DFT results

- Pb2Ge2S3Se3 [C2/m]: rev-vdW-DF2 density of electronic states g(E) within roughly 0.2 eV on either side of the Fermi level 0.419 states/eV per atom
- ZrCo2 [Fd-3m]: GGA-PBEsol density of electronic states g(E) within roughly 0.2 eV on either side of the Fermi level 1.230 states/eV per atom
- NbSnS4 [Cmmm]: PW91 density of electronic states g(E) within roughly 0.2 eV on either side of the Fermi level 0.352 states/eV per atom
- barium iron niobate (Ba2FeNbO6) [P4/mmm], relaxed from P4/mmm: GGA-PBEsol (remark: not the ground state) density of electronic states g(E) within roughly 0.2 eV on either side of the Fermi level 0.262 states/eV per atom, spin polarization near the Fermi level -41.08 %, largest local spin magnetic moment μ_spin 3.254 Bohr magnetons
- RuW7 [Im-3m]: GGA-PBE density of electronic states g(E) within roughly 0.2 eV on either side of the Fermi level 0.710 states/eV per atom
- SrAg2 [Imma], +3% biaxial (001) strain at constant perpendicular cell length: r²SCAN density of electronic states g(E) within roughly 0.2 eV on either side of the Fermi level 0.370 states/eV per atom
- MnFe2Ni3 [Pmmm]: r²SCAN density of electronic states g(E) within roughly 0.2 eV on either side of the Fermi level 0.596 states/eV per atom, spin polarization near the Fermi level -46.86 %, largest local spin magnetic moment μ_spin 3.299 Bohr magnetons
- NbSiC2 [P6_3mc]: GGA-PBEsol density of electronic states g(E) within roughly 0.2 eV on either side of the Fermi level 0.421 states/eV per atom
- TaHfC2 [P4/mmm], cell parameters taken from TaNbC2: r²SCAN density of electronic states g(E) within roughly 0.2 eV on either side of the Fermi level 0.239 states/eV per atom, average Fermi velocity 8.843 10⁵ m/s
- IrNi3GeSi3 [Pm]: r²SCAN density of electronic states g(E) within roughly 0.2 eV on either side of the Fermi level 0.254 states/eV per atom
- IrO2 [P42/mnm], -4.5% uniaxial strain along [001], other dimensions held: GGA-PBE density of electronic states g(E) within roughly 0.2 eV on either side of the Fermi level 0.446 states/eV per atom
- B2 W0.5Mo0.5: PBE+SOC density of electronic states g(E) within roughly 0.2 eV on either side of the Fermi level 0.540 states/eV per atom, average Fermi velocity 5.853 10⁵ m/s